When the gas-phase reaction TiF4(py) → TiF4 + pyridine (py: pyridine) is calculated with ωB97M-V//PBE0-D3(BJ) (remark: not checked against measurements), the bond dissociation enthalpy at 298 K is 81.1 kJ/mol, the Gibbs energy of reaction at 298 K and 1 bar is 38 kJ/mol, the Gibbs energy of reaction at 500 K and 1 bar is 6 kJ/mol and the Gibbs energy of reaction at 700 K and 1 bar is -24 kJ/mol.

When the gas-phase reaction Si(OH)(OtBu)3 → Si(OtBu)3 + OH is calculated with PBE0-D3(BJ) (remark: not checked against measurements), the bond dissociation enthalpy at 298 K is 551.0 kJ/mol and the reaction entropy at 298 K and 1 bar is 167 J/(mol K).

When the gas-phase reaction Ir(acac)(CO)2 → Ir(acac)(CO) + CO (acac: acetylacetonato) is calculated with CCSD(T)//PBE0-D3(BJ) (remark: not checked against measurements), the bond dissociation enthalpy at 298 K is 284.5 kJ/mol.

When the gas-phase reaction In(NH2)2(NMe2) → In(NH2)2 + NMe2 is calculated with r2SCAN-D4//PBE0-D3(BJ) (remark: not checked against measurements), the bond dissociation enthalpy at 298 K is 204.1 kJ/mol.